| Compound | Symmetry | Case | Functional | Remark | Result | expt. |
|---|---|---|---|---|---|---|
| BeAg2SiSe4 | I-4 | - | LAK | - | volume 23.5 Å^3/atom | - |
| CaSr5O6 | C2/m, No. 12 | - | HSE12 | - | computed minimum direct band gap 5.403 eV | - |
| Mn3Ta2Ge | P6_3/mmc, No. 194 | - | r2SCAN | - | a 4.896 Å; c 7.954 Å | - |
| TaLaN2O (010) | Pbcm, No. 57 | slab thickness = 5.6 Å | HSE06 | - | computed VBM–CBM gap 3.20 eV | bulk TaLaN2O (perovskite): optical gap 2.0 eV (powder, from absorption onset wavelength, diffuse reflectance) |
| Mo2VTiN4 | P3m1, No. 156 | - | r2SCAN | - | D(E) averaged from about 0.2 eV below to about 0.2 eV above E_F 0.510 states/eV per atom | - |
| PdCa3Ba (100) | I4mm, No. 107 | slab thickness = 5.7 Å | HSE06 | doubtful | E_vac − E_VBM 2.48 eV | - |
| Cu6Hf2ZrAs6 | P-31m | - | SG4 | doubtful: it includes the strain energy of another functional's geometry | formation energy from the elements -0.45 eV atom⁻¹ | - |
| TaCuZn2 | P4mm | - | PBEsol | without LO-TO splitting | highest phonon wavenumber at q = 0 (without LO–TO splitting) 218 cm^-1 | - |
| MgMoN2 | P63/mmc | Cr substituting for Mo, 12.5% Cr | HSE06 | - | computed width of the largest electronic gap close to E_F 0.743 eV; computed ε(lowest unoccupied) − ε(highest occupied) 0.743 eV | - |
| Chevrel-phase Mo3Te4 | - | substitutional chromium impurity at the molybdenum site, 1 of 12 replaced | MN12-SX | - | computed width of the largest electronic gap close to E_F 1.046 eV; computed ε(lowest unoccupied) − ε(highest occupied) 0.121 eV | undoped Mo3Te4 (hR15, R-3): band gap 0 eV (a metal, no gap) |
| Sc3Ni7B2 | C2/m | neutral Ni vacancy (12-fold site), 36-atom cell | PBEsol | - | D(E) averaged from about 0.4 eV below to about 0.4 eV above E_F 0.598 states/eV per atom | - |
| BiSn2Pd9 | P4/mmm, No. 123 | substitutional cadmium impurity at the tin site, x_Cd = 12.5% | HSE06 | - | D(E) averaged from about 0.4 eV below to about 0.4 eV above E_F 0.189 states/eV per atom | - |
| BaSr3Mg4Ag4 | Amm2 | - | PBEsol | - | D(E) averaged from about 0.4 eV below to about 0.4 eV above E_F 0.637 states/eV per atom; formation energy referenced to the I4/mmm phases of BaMgAg and SrMgAg 1.468 meV atom⁻¹ | - |
| Co2Fe7 (10-10) | P-3m1, No. 164 | slab thickness = 3.4 Å | PBEsol+SOC | - | γ_surf 2.90 J/m² | - |
| Ru2BaGe2 (100) | Fddd, No. 70 | slab thickness = 9.5 Å | PBEsol | - | D(E) averaged from about 0.2 eV below to about 0.2 eV above E_F 0.819 states/eV per atom | - |
| MnIr4 | I4/m | - | MACE-MPA-0 (machine-learned potential) | not the ground state | Hill shear modulus 181.8 GPa; aggregate Young's modulus Y (VRH) 460.0 GPa; elastic modulus C11 550.8 GPa; elastic modulus C12 221.7 GPa; elastic modulus C13 229.0 GPa; elastic modulus C33 481.4 GPa | - |